Calculated properties

BiSbSe3, sheet
functional: PBE+D3(BJ)
remark: doubtful
valence band maximum below the vacuum level: 5.60 eV

α-magnesium sulphate
functional: HSE
computed Eg: 7.47 eV

GaInAg₂Se₄ [P222₁], 2 + 2 superlattice
functional: SevenNet-0 (machine-learned potential)
V/N: 27.4 Å³ per atom

BiNaTe₂ [P3m1]
functional: GGA-PBE
lattice constant a: 5.331 Å
length of lattice vector c: 6.824 Å
volumetric mass density: 4.816 g cm⁻³
⟨dNN⟩: 2.968 Å
mean nearest-neighbour (NN) distance of tellurium for a coordination number of 4: 3.100 Å

AlInP₂ [Pmc2₁]
functional: HSEsol
computed Eg: 2.13 eV
experimental value: Al0.5In0.5P (alloy, F-43m): smallest direct gap 2.61 eV (film, 6e+17 carriers per cm³, p-type cladding layer in laser structure, photoreflectance)

MgHgTe2 [P3m1]
functional: GGA-PBEsol
V/N: 34.1 Å³ per atom

SnHfGeSiO₈ [Cmm2], 1 + 1 superlattice
functional: GGA-PBEsol
directional harmonic mean hole mass ⟨1/mh*⟩⁻¹: 1.524 mₑ

Sc4AlGaN6 [P4/nmm], 2 + 2 superlattice
functional: SevenNet-0 (machine-learned potential)
formation energy per atom: -1.48 eV/atom

GeSi₃ [P3m1]
functional: MACE-MPA-0 (machine-learned potential)
V/N: 21.2 Å³ per atom

MoSSe, 2D form, two layers, parallel, S over Mo
functional: rev-vdW-DF2
interlayer binding energy of the bilayer: 0.361 J m⁻²

Nb₅TaC₃N₃ [P6̄2m], 2 + 2 superlattice
functional: GGA-PBE
DOS within ~0.4 eV of EF: 0.384 states/eV per atom

ScSbSeTe₂, 2D form, two layers, turned 180°, Te over Se
functional: DFT-LDA
remark: doubtful
work function Φ: 5.84 eV

AlIn₃As₂P₂ [Cm], 2 + 2 superlattice
functional: PBE0@PBE
computed Eg: 1.98 eV

ScSbTe₃, 2D form, two layers, turned 180°, Te over Sb
functional: r2SCAN+D3(BJ)
interlayer binding energy of the bilayer: 0.310 J m⁻²

PdPtTe₂Se₂ [Pm]
functional: r²SCAN
DOS within ~0.4 eV of EF: 0.363 states/eV per atom

Sn₂SeS [Pmc2₁]
functional: r²SCAN
electron effective mass m*: 0.21 mₑ

ZrCrCN [P3m1]
functional: HSE03
highest spin magnetic moment among all atomic sites: 2.308 μB

Cu₂NiCo [P2/c], 2 + 2 superlattice
functional: GGA-PBE
computed Eg: 0.00 eV

AlInO₃, 2D form, two layers, turned 180°, O over O
functional: optB88-vdW
remark: doubtful
work function Φ: 8.24 eV

IrCo [R3̄m], 2 + 2 superlattice
functional: SevenNet-l3i5 (machine-learned potential)
V/N: 12.9 Å³ per atom

Mo₆WNb [Pmmm], 2 + 2 superlattice
functional: PET-OMAD-S (machine-learned potential)
formation energy per atom: -0.04 eV/atom

BiSnSbTe₄, 2D form, two layers, parallel, Te over a deeper Te
functional: rVV10
lattice constant a: 4.456 Å
⟨dNN⟩: 3.137 Å
out-of-plane distance between the outermost atoms: 25.44 Å
distance between the centres of the two layers: 14.11 Å

LiAg [R-3m], 1 + 1 superlattice
functional: r2SCAN+D4
ρλ along the c-axis: 10.85 10⁻¹⁶ Ω m²

molybdenum(IV) selenide (MoSe₂), 2D form, two layers, turned 180°, Se over a hollow
functional: PBE+D3(BJ)
conduction band minimum below the vacuum level: 3.90 eV

WSeTe, 2D form, two layers, parallel, Se over a hollow
functional: DFT-LDA
remark: doubtful
conduction band minimum below the vacuum level: 3.45 eV

Zn₂SeS [P4̄m2]
functional: HSE06@PBE
computed Eg: 2.50 eV

InZr [Pnma]
functional: PET-OMAD-S (machine-learned potential)
formation energy per atom: -0.25 eV/atom

Zn2AlInP2S2 [R3m], 1 + 1 superlattice
functional: GGA-PBEsol
computed Eg: 0.92 eV

ZrTaCP [P4/mmm]
functional: LAK
DOS within ~0.4 eV of EF: 0.378 states/eV per atom

PbSnSeS [P4/mmm]
functional: GGA-PBEsol
remark: doubtful: it includes the strain energy of another functional's geometry
formation energy per atom: -0.48 eV/atom

gallium monosulfide (GaS), 2D form, two layers, parallel, S over Ga
functional: LDA+SOC
computed Eg: 1.95 eV

VNbTa₂C₄ [P6̄m2], 2 + 2 superlattice
functional: GGA-PBE
DOS within ~0.4 eV of EF: 0.736 states/eV per atom
spin polarization near the Fermi level: 2.39 %
highest spin magnetic moment among all atomic sites: 0.649 μB